We ran MACE-MPA-0 (machine-learned potential) on CdMnTe2 (space group Pmm2) (remark: not the ground state) and found that its V/N is 35 Å^3/atom.
We ran DFT (r2SCAN) on Y2GaAl (space group Fm-3m) and found that its heat of formation is -0.5 eV per atom.
We ran DFT (r2SCAN) on L10 NiPt and found that its V/N is 13 Å^3/atom.
We ran hybrid DFT (HSE06) on zeta′-Au5Sn (under 15 GPa pressure) (remark: without LO-TO splitting) and found that its highest phonon wavenumber at q = 0 (without LO–TO splitting) is 169 cm^-1.
When trigonal Cd3Be3S5Te (space group P3m1) is calculated with SevenNet-0 (machine-learned potential) (remark: without LO-TO splitting), the highest phonon wavenumber at q = 0 (without LO–TO splitting) is 665 cm^-1.
We ran DFT-PBEsol on Ba2Zn2AsSbF2 (space group P4mm) (-1% uniaxial strain along [100]) (remark: without LO-TO splitting) and found that its highest phonon wavenumber at q = 0 (without LO–TO splitting) is 255 cm^-1.
When orthorhombic MoPt2 (space group Immm) ((100) in-plane biaxial strain of +1.6%) is calculated with OFR2, the D(E) averaged from about 0.2 eV below to about 0.2 eV above EF is 0.636 states/eV per atom, the mean Fermi speed is 5.111 10⁵ m/s, the total energy per atom referenced to zero strain is 12.98 meV/atom and the average in-plane normal stress (+ tensile, − compressive) is 8.702 GPa.
When Ti2PtSi2 (space group Immm) is calculated with TM, the heat of formation is -0.9 eV per atom.
When tetragonal CaMn2Sn2 (space group I4/mmm) is calculated with DFT-PBEsol, the calculated energy band gap is 0.0 eV.
We ran DD-RSH-CAM on monoclinic Ba2SbNbO6 (space group C2/m) and found that its calculated Eg (direct) is 2.648 eV.
When trigonal TaMo3S4Se2Te2 (space group P3m1) is calculated with rVV10, the heat of formation is -0.7 eV per atom.
When monoclinic IrCu2 (space group C2/m) is calculated with MS1, the V/N is 12 Å^3/atom.
When Ti3Te2 (space group I4/mmm) (on the lattice of Hf3Te2) is calculated with HSE06+D3(BJ), the minimum optical phonon frequency ω_min at the Γ point (imaginary modes negative) is 56.36 cm^-1.
We ran hybrid DFT (HSE06) on orthorhombic TaNi2B4 (space group Immm) (remark: without LO-TO splitting) and found that its highest phonon wavenumber at q = 0 (without LO–TO splitting) is 865 cm^-1.
When orthorhombic ZrPd5 (space group Cmmm) is calculated with PET-OMat-S (machine-learned potential), the heat of formation is -0.6 eV per atom.
When tetragonal ordered Cd0.8Zn0.2Te (space group I-4m2) is calculated with DFT-PBEsol, the V/N is 33 Å^3/atom.
When orthorhombic BaGa2Se2Te2 (space group Cccm) is calculated with TASK, the effective mass of electrons is 0.37 m_e.
We ran DFT (r2SCAN) on hexagonal TaNbCN (space group P6_3mc) and found that its ρph(300 K) in the ab plane is 19.22 μΩ cm, its phonon-limited electrical resistivity ρc at 300 K is 39.61 μΩ cm, its EPC constant λ is 0.677 and its electron mean free path (EMFP) at 300 K is 4.817 nm.
We ran hybrid DFT (HSE06) on Li2TlAlSe4 (space group I-4) (-1% biaxial strain in the (001) plane) and found that its calculated energy band gap is 2.4 eV.
We ran r2SCAN+D3(BJ) on triclinic BaBO3 (space group P1) (under 1.5 GPa pressure) and found that its calculated Eg (direct) is 4.531 eV.
We ran HISS on trigonal MgDyAlPb2 (space group P3m1) and found that its D(E) averaged from about 0.2 eV below to about 0.2 eV above EF is 0.551 states/eV per atom, its spin polarisation in the vicinity of the Fermi level is -48.47 % and its maximum local spin moment is 4.195 Bohr magnetons.
We ran DFT (LDA) on YSc3Al4Pb4 (space group Cm) (remark: doubtful: it includes the strain energy of another functional's geometry) and found that its heat of formation is -0.3 eV per atom.
When orthorhombic Y2ScNiCu2Al3 (space group Amm2) is calculated with SevenNet-l3i5 (machine-learned potential), the V/N is 18 Å^3/atom.
When trigonal Zr2PdCu3Al2 (space group P3m1) is calculated with r2SCAN+SOC, the D(E) averaged from about 0.2 eV below to about 0.2 eV above EF is 0.363 states/eV per atom.